Computed values

Compound & Space group & Method & Remark & Formation energy referenced to the Pmm2 phases of Mg$_2$Zn$_2$STe$_3$ and Mg$_2$Zn$_2$SSe$_3$ [meV/atom] \\
\hline
Mg$_2$Zn$_2$STe$_2$Se & Pm & hybrid DFT (HSE06) & doubtful: it includes the strain energy of another functional's geometry & 6.687 \\